As substituting for N in Mg2NF in I41/amd (1 in 10) was studied in DFT-PBEsol, where its computed largest gap near E$_F$ equals 1.788 eV and its computed HOMO-LUMO gap equals 1.788 eV. Within DFT-HSE06, La1 Rh1 Sn1 in P$\bar{6}$2m, hexagonal is found to have a DOS within ~0.2 eV of E$_F$ of 0.631 states/eV per atom. Within DFT-r2SCAN, the (11$\bar{2}$0) Ba2 Cl2 P1 Tl1 surface in P$\bar{6}$m2, hexagonal (film thickness 8.9 Å) is found to have an E$_{vac}$ − E$_{VBM}$ of 2.8 eV. A neutral Ni vacancy in PtNi4 in I4/m (30-atom cell, Ni-rich) was studied in MACE-MPA-0 (machine-learned potential), where its formation energy equals 1.4 eV.